Computed values

r2SCAN predicts that interstitial nitrogen impurity in an asymmetric Σ75 coincidence boundary of fcc copper, (3 -4 0)/(2 -11 10), 52.2° (site ranked 3 of 90 from the most stable by a learned potential, 1.04 solute atoms per nm²) (remark: may depend on the cell's size) has a shortest N–Cu interatomic distance of 1.99 Å, a QTAIM (Bader) atomic charge of the N solute of -1.19 e and a volume of the N solute's Voronoi cell of 8.4 Å3.